DFT results

We ran r²SCAN on the complex formed by substitutional titanium on the hafnium site and a missing oxygen atom in monoclinic hafnium(IV) oxide [P2_1/c] (lowest-energy structure taken separately for each charge) (remark: not checked against measurements) and found that its trace of the relaxation volume tensor for q = +2, E_F at the VBM is -5.2 Å3, its relaxation volume ΔV_rel of the +2 charge state, Fermi energy at the conduction band edge is -3.5 Å3, its dΔE_f/dε for (001) in-plane biaxial strain (positive in tension), q = +2, ε_F = 0 at the VBM is 109 meV/% and its slope of defect formation energy vs. tensile strain, uniaxial stress along [100], charge +2, Fermi level at the valence band edge is 66 meV/%.

When Ca on Ga's site next to F on N's site in wurtzite GaN [P63mc] (in its lowest form at each charge) is calculated with r²SCAN (remark: not checked against measurements), the trace of the relaxation volume tensor for q = -1, E_F at the VBM is 14.1 Å3, the relaxation volume ΔV_rel of the -1 charge state, Fermi energy at the conduction band edge is 8.4 Å3, the dΔE_f/dε for (001) in-plane biaxial strain (positive in tension), q = -1, ε_F = 0 at the VBM is -154 meV/%, the rate of change of the formation energy with uniaxial-stress tensile strain along [100], q = -1, Fermi energy at the valence band edge, lowest value over orientations is -87 meV/% and the max ∂E_form/∂ε for [100] uniaxial stress, tension positive, maximum taken over orientations, charge state q = -1, ε_F = VBM is -17 meV/%.

When the complex formed by substitutional carbon on the phosphorus site and substitutional silicon on the indium site in indium monophosphide (lowest-energy structure taken separately for each charge) is calculated with DD-r2SCAN, the relaxation volume ΔV_rel of the 0 charge state is -41.9 Å3, the slope of the defect formation energy versus biaxial strain in the (001) plane (tensile positive) for charge state 0 is 169 meV/%, the dE_f/dε for uniaxial stress ∥ [110] (ε > 0 in tension, q = 0, min. over orientations) is 74 meV/% and the strain derivative of the defect formation energy for uniaxial stress along [110] (tensile strain positive), charge state 0, maximum over defect orientations is 94 meV/%.

We ran DD-r2SCAN on the complex formed by substitutional fluorine on the oxygen site and substitutional yttrium on the aluminum site in alpha-aluminum(III) oxide [R-3c] (lowest-energy structure taken separately for each charge) (remark: not checked against measurements) and found that its trace of the relaxation volume tensor for q = -1, E_F at the VBM is 18.1 Å3, its relaxation volume ΔV_rel of the -1 charge state, Fermi energy at the conduction band edge is 10.1 Å3, its dΔE_f/dε for (001) in-plane biaxial strain (positive in tension), q = -1, ε_F = 0 at the VBM is -765 meV/%, its rate of change of the formation energy with uniaxial-stress tensile strain along [100], q = -1, Fermi energy at the valence band edge, lowest value over orientations is -308 meV/% and its max ∂E_form/∂ε for [100] uniaxial stress, tension positive, maximum taken over orientations, charge state q = -1, ε_F = VBM is -200 meV/%.

When the complex formed by substitutional germanium on the aluminum site and substitutional zirconium on the aluminum site in aluminium nitride (lowest-energy structure taken separately for each charge) is calculated with HSE06 (remark: not checked against measurements), the relaxation volume ΔV_rel of the 0 charge state is 14.9 Å3, the slope of the defect formation energy versus biaxial strain in the (001) plane (tensile positive) for charge state 0 is -252 meV/%, the dE_f/dε for uniaxial stress ∥ [100] (ε > 0 in tension, q = 0, min. over orientations) is -104 meV/% and the strain derivative of the defect formation energy for uniaxial stress along [100] (tensile strain positive), charge state 0, maximum over defect orientations is -82 meV/%.

We ran r²SCAN on the complex formed by a sulfur substitutional and a carbon interstitial in elemental silicon (lowest-energy structure taken separately for each charge) and found that its trace of the relaxation volume tensor for q = +1, E_F at the VBM is 6.3 Å3, its relaxation volume ΔV_rel of the +1 charge state, Fermi energy at the conduction band edge is 3.4 Å3, its biaxial strain coefficient of the defect formation energy ((001) plane, tensile positive), lowest value over all orientations, charge state +1, Fermi energy at the valence-band edge is -139 meV/%, its (dE_f/dε_∥)_max over orientations, (001) biaxial strain, tension positive, q = +1, E_F = E_VBM is 134 meV/%, its rate of change of the formation energy with uniaxial-stress tensile strain along [110], q = +1, Fermi energy at the valence band edge, lowest value over orientations is -76 meV/% and its max ∂E_form/∂ε for [110] uniaxial stress, tension positive, maximum taken over orientations, charge state q = +1, ε_F = VBM is 86 meV/%.

When the complex formed by substitutional boron on the silicon site and substitutional scandium on the silicon site in 4H-carborundum (lowest-energy structure taken separately for each charge) is calculated with r²SCAN (remark: not checked against measurements), the relaxation volume ΔV_rel of the 0 charge state is 0.0 Å3, the slope of the defect formation energy versus biaxial strain in the (001) plane (tensile positive) for charge state 0 is 15 meV/%, the dE_f/dε for uniaxial stress ∥ [100] (ε > 0 in tension, q = 0, min. over orientations) is -100 meV/% and the strain derivative of the defect formation energy for uniaxial stress along [100] (tensile strain positive), charge state 0, maximum over defect orientations is 126 meV/%.

We ran HSE06 on the complex formed by substitutional nitrogen on the oxygen site and substitutional tin on the silicon site in low quartz (silicon(IV) oxide) (lowest-energy structure taken separately for each charge) (remark: not checked against measurements) and found that its trace of the relaxation volume tensor for q = -1, E_F at the VBM is 17.4 Å3, its relaxation volume ΔV_rel of the -1 charge state, Fermi energy at the conduction band edge is 0.6 Å3, its dΔE_f/dε for (001) in-plane biaxial strain (positive in tension), q = -1, ε_F = 0 at the VBM is -78 meV/%, its rate of change of the formation energy with uniaxial-stress tensile strain along [100], q = -1, Fermi energy at the valence band edge, lowest value over orientations is -63 meV/% and its max ∂E_form/∂ε for [100] uniaxial stress, tension positive, maximum taken over orientations, charge state q = -1, ε_F = VBM is 0 meV/%.